Computed values

Q: What does DD-RSH-CAM give for the Gd<sub>Sb</sub> defect in BiSbTe<sub>3</sub> (P2/m) (ordered alloy) (remark: this method missed its lab check)?
A: The only stable charge is 0.00 e.

Q: What does r2SCAN+rVV10 with HSE06 band edges give for the Sc<sub>Bi</sub> defect in rhombohedral Bi<sub>2</sub>Te<sub>3</sub> (R-3m) (remark: this method missed its lab check)?
A: The only stable charge is 0.00 e.